HoB3O6 in #148; r2SCAN+rVV10 (remark: 4f moments left out); net magnetic moment per unit area of a freestanding monolayer 0 μB per nm²
Ho2Te5O13 in #2; r2SCAN+rVV10 (remark: 4f moments left out); net magnetic moment per unit area of a freestanding monolayer 0 μB per nm²
HoOCl in #130, orbitals: Cl Ho O; r2SCAN+rVV10 (remark: 4f moments left out); net magnetic moment per unit area of a freestanding monolayer 0 μB per nm²
Tb2SI2 in #166; rev-vdW-DF2 (remark: 4f moments left out); net magnetic moment per unit area of a freestanding monolayer 0 μB per nm²